Computed values

[r2SCAN] CsEuF3 (space group Pm-3m): nearest neighbours (Eu–F) = 2.39 Å, nearest neighbours (Cs–F) = 3.38 Å
[r2SCAN+rVV10] Rb2NaI3 (space group Immm): nearest neighbours (Na–I) = 3.27 Å, nearest neighbours (Rb–I) = 3.56 Å
[HSE06] InAlS2 (space group C2/m, monoclinic): calculated band gap = 0.00 eV
[r2SCAN+rVV10 shifted to the HSE06 gap] C15H23NO (space group C2, monoclinic): onset of direct absorption at 1 per μm = 5.14 eV, calculated onset above band gap = 0.04 eV, onset of direct absorption at 10 per μm = 5.27 eV, direct absorption at 589 nm = 0.00 per μm, efficiency of an ideal solar cell 0.5 μm thick by direct absorption = 0.0 %
[r2SCAN+U] ZnFeO(PO4) (space group Cc, monoclinic): mean Bader charge (Zn) = 1.39 e, mean Bader charge (Fe) = 2.02 e, mean Bader charge (P) = 3.87 e, mean Bader charge (O) = -1.45 e
[r2SCAN] Na4CuPt3O8 (space group C2/m, monoclinic): sizes of spin moments (with spin-orbit coupling, Cu) = 0.61 μB
[r2SCAN] BaSm2ZnO5 (space group Pnma) (remark: 4f levels left out): energy above hull = 0.0 meV/atom, density = 7.38 g/cm³
[r2SCAN+rVV10] Cs4ThO4 (space group C2/m, monoclinic): electron density of states mass = 0.65 m_e, effective density of conduction states at 300 K = 1.3e+19 per cm³, distance to the next conduction band = 1.03 eV, hole mass = 2.6 m_e, hole density of states mass = 5.2 m_e, effective density of valence states at 300 K = 3e+20 per cm³
[r2SCAN] BaCaLa2Ir (space group P4/mmm): electrons per atom (filled shells, Ba 5p) = 5.9, band centre from the Fermi level (filled shells, Ba 5p) = -14.47 eV, electrons per atom (filled shells, La 5d) = 2.4, band centre from the Fermi level (filled shells, La 5d) = -1.59 eV, electrons per atom (filled shells, La 4f) = 0.2, band centre from the Fermi level (filled shells, La 4f) = -1.89 eV
[r2SCAN] Co3VSe4 (space group R3m, rhombohedral): bulk over shear modulus = 1.67, longitudinal sound speed = 3.55 km/s, transverse sound speed = 2.05 km/s, mean sound speed = 2.27 km/s, Debye temperature = 246 K, minimum lattice thermal conductivity = 0.56 W/(m K)
[r2SCAN] Sc2Pt2Ga3Ge (space group Cm, monoclinic): states at the Fermi level per eV per atom of its element (Sc 3d) = 0.47, states at the Fermi level per eV per atom of its element (Pt 5d) = 0.12, states at the Fermi level per eV per atom of its element (Ga 4s) = 0.013, states at the Fermi level per eV per atom of its element (Ga 4p) = 0.14, states at the Fermi level per eV per atom of its element (Ge 4s) = 0.015, states at the Fermi level per eV per atom of its element (Ge 4p) = 0.13
[r2SCAN] BaMgNiGa2 (space group P4/mmm, tetragonal): energy of formation = -0.31 eV/atom
[r2SCAN] Y2SeS (space group R3m, rhombohedral): colour CIELAB (L*) = 80, colour CIELAB (a*) = -1, colour CIELAB (b*) = 37, colour CIELAB (C*) = 37
[r2SCAN] Ti5Fe6Al (space group Immm, orthorhombic): volume = 12.4 Å³/atom
[r2SCAN+U+rVV10] TlBiVCl6 (space group P-31c): energy of formation = -1.29 eV/atom
[r2SCAN+rVV10] C14H14MnN2O5S2 (space group C2/c, monoclinic): electron mass (at 18° from [101]) = 1.6 m_e, electron mass (along b) = 3.1 m_e, electron mass (at 17° from [10−1]) = 4.1 m_e
[r2SCAN+rVV10] Ba4O3 (space group R-3m, rhombohedral): mean Bader charge (Ba) = 1.16 e, mean Bader charge (O) = -1.48 e
[r2SCAN] Hf2InN (space group R3m, rhombohedral): electrons per atom (filled shells, N 2p) = 4.0, band centre from the Fermi level (filled shells, N 2p) = -5.87 eV
[r2SCAN+rVV10] Ba4OSe2S (space group Imma, orthorhombic): bulk modulus = 46 GPa
[r2SCAN] Np2NCl3 (space group C2/m): electron mass (along b) = 2.3 m_e, electron mass (at 2° from [10−1]) = 3.7 m_e, electron mass (at 22° from the normal to the ab plane) = 10 m_e
[r2SCAN+U] Tl4Ni7(PO4)6 (space group Cm, monoclinic): shear modulus = 48.3 GPa, Young's modulus = 125 GPa, Poisson ratio = 0.29, density = 5.96 g/cm³, hydrostatic bulk modulus = 99.8 GPa, universal anisotropy index = 0.15
[r2SCAN+rVV10] Tl2WCl8 (space group C2/m, monoclinic): electrons per atom (filled shells, Tl 6s) = 1.9, band centre from the valence band top (filled shells, Tl 6s) = -3.44 eV, electrons per atom (filled shells, Tl 6p) = 0.8, electrons per atom (filled shells, W 5d) = 4.2, electrons per atom (filled shells, Cl 3p) = 5.3, band centre from the valence band top (filled shells, Cl 3p) = -3.25 eV
[r2SCAN+rVV10] PtGeSeS2 (space group C2/m, monoclinic): gap slope with pressure = -44.9 meV/GPa, calculated gap slope with log volume = 1.07 eV, calculated least direct gap slope with log volume = 1.07 eV, hydrostatic bulk modulus = 23.8 GPa
[r2SCAN] CaMg2Zn2In2 (space group R-3m, rhombohedral): absorption of a small sphere in water (400 to 700 nm) = 13 μm²/μm³, absorption of a small sphere in water (700 to 1350 nm) = 3.6 μm²/μm³